Computed values

1. marcasite-type RuSb2, (001) biaxial strain, ε = +1.2%: DFT (PBE) wavenumber of the lowest-lying optical phonon at the Brillouin zone centre (negative if imaginary) 84.95 1/cm
2. Mg2Cd3Zn3O8 (P3m1), +2.4% uniaxial strain along [0001], other dimensions held: DFT (PBEsol) strain energy 4.341 meV/atom, uniaxial stress (tension positive) 4.580 GPa
3. ordered Mo0.5W0.5 (#156), in the unit cell of TiW: DFT (r2SCAN) computed bandgap energy 0.00 eV
4. LiNbCl6 (#148): DFT (PBEsol) formation energy from the elements -1.45 eV/atom